DFT results

- AlLa<sub>3</sub>MgS<sub>7</sub> in P6<sub>3</sub>: r2SCAN meta-GGA effective mass of holes in the a–b plane 1.2 m_0, effective hole mass along the crystallographic c axis 1.4 m_0
- La2Se3 in R-3c: r²SCAN+rVV10 enthalpy of formation -2.25 eV atom⁻¹; vs lab value: La2Se3 (cubic, I-43d): formation enthalpy -1.934 eV/atom (298 K)